A gain peak (mostly the antisymmetric N-H stretch of NH2 bonded to Hf) in the infrared difference spectrum (after less before, reacting groups only, field normal to the surface, 20 cm-1 line width) of the step O-HfI3* + NH3 → O-HfI2(NH2)* + HI (earlier: HfI4 binds at O-H and loses I as HI) on α-cristobalite SiO2(101) with 4.9 single silanols per nm² (1.6 nm² cell) was studied in r²SCAN+rVV10 (remark: such values missed their lab check in r2SCAN+rVV10; the product may have lower forms), where its wave number (harmonic) equals 3563 cm-1.